According to PBEsol, bcc In (111) (9.7 Å thick) (remark: doubtful) has a density of states within about 0.2 eV of the Fermi level of 0.415 states/eV per atom. According to LDA, the (111) surface of Au in Fm-3m (4.7 Å film) has a mean distance to the nearest neighbour of 2.866 Å, a distance between the film's outermost nuclei of 2.376 Å and a shortest distance between two atoms of 2.866 Å. At the PBE level, Bi2 O2 Te1 in I4/mmm, no. 139 shows a density of states within about 0.2 eV of the Fermi level of 0.048 states/eV per atom. At the r2SCAN level, eta2-AlCu (remark: doubtful: it includes the strain energy of another functional's geometry) shows an energy of formation of -0.24 eV per atom. When it is measured, the formation enthalpy is -9.8 kcal/mol (298 K). At the PBEsol level, Bi1 Na1 S2 (11-20) in R-3m, no. 166 (6.1 Å thick) shows an electron affinity of 4.01 eV. According to HSE06, θ-Al2O3 (100) in C2/m, no. 12 (5.8 Å thick) has an ionization potential of 8.25 eV. At the PBEsol level, a neutral Ga-on-P antisite (site 2 of 2) in ordered GaP0.5As0.5 in R3m, no. 160 (calculated in a cell of 32 atoms) (remark: doubtful) shows a net spin moment of the cell of 0.123 μB and a largest spin moment on one atom of 0.016 μB. At the r²SCAN+D3(BJ) level, 2H-SnS2 in P-3m1 shows a calculated band gap of 1.54 eV. Experimentally, it has a band gap of 2.3 eV (hexagonal). At the PBEsol level, In3PAsSb in P3m1 shows a lattice constant a of 4.344 Å, a lattice constant c of 10.68 Å, a density of 5.446 g/cm³, a mean distance to the nearest neighbour of 2.620 Å and a shortest distance between two atoms of 2.539 Å. At the r²SCAN+D3(BJ) level, a sheet of Cu1 Ga1 S1 Te1 in Pm, no. 6 (2-layer stack) (remark: doubtful) shows a work function of 4.88 eV. According to PBEsol, Al1 B1 N2 in Pmn21, no. 31 has a static permittivity of 9.6. At the AM05 level, Au1 Fe1 Te2 in P-3m1, no. 164 (remark: doubtful) shows a density of states within about 0.2 eV of the Fermi level of 0.864 states/eV per atom and a mean Fermi velocity of 2.812 10⁵ m/s. At the PBE+D3(BJ) level, a neutral S-on-Se antisite (site 1 of 2) in Pt3 S3 Se2 Te1 in Cm, no. 8 (calculated in a cell of 27 atoms) shows a mean outward shift of the defect site's first shell of neighbours of -0.027 Å and a largest shift of a host atom of 0.037 Å. According to PBEsol, Sc2AlGaSiO8 in Cm has an energy of mixing from Sc2Ga2SiO8 and Sc2Al2SiO8 in the C2/m structure of 2.617 meV/atom. At the PBE level, Mn2 S4 Zn1 in Fd-3m, no. 227 shows a density of states within about 0.4 eV of the Fermi level of 0.577 states/eV per atom, a spin polarisation near the Fermi level of -71.20 % and a largest spin moment on one atom of 2.034 μB. At the PBEsol level, Pd1 Pt1 Si2 (010) in P21/m, no. 11 (7.1 Å thick) shows a work function of 4.87 eV.